First-principles data

HSE06 gives a vacancy on an O site with 2 Y taking the place of 2 neighbouring Hf near the monoclinic HfO$_{2}$(001)/a-SiO$_{2}$ interface (0.7 Å from interface 1 in m-HfO$_{2}$) (remark: one site in one model; this method missed its lab check) an isotropic 89Y hyperfine parameter at the most spin-polarized atom in charge state -1 of -157.3 MHz.